DFT results

GaB3Sb2As2 (space group Cm) (ε_[010] = -2%, uniaxial) was studied in r²SCAN, where its longest B bond length in the first coordination shell equals 2.395 Å and its average transverse strain equals 0.348 %.